formula & system & theory & remark & ¹⁷O NMR quadrupolar coupling parameter C_Q [MHz] & asymmetry parameter η of the electric field gradient tensor \\
\hline
amorphous In-Ga-Zn oxide (In:Ga:Zn = 1:2:1) & O atom (neighbours Ga at 1.87 Å (which has 4 O), Ga at 2.07 Å (5 O), Zn at 2.20 Å (5 O), In at 2.21 Å (5 O); 3.01 Å from the defect) at interstitial H (charge -1; as H on metal; nearest metals Zn at 1.6 Å, In at 2.2 Å, Ga at 2.2 Å, Ga at 3.3 Å and Zn at 3.6 Å) & HSE06 on r2SCAN geometries & such values missed their lab check; a learned potential made the glass; usually not the lowest form at this charge; includes a lasting rearrangement of the glass & 3.56 & 0.78 \\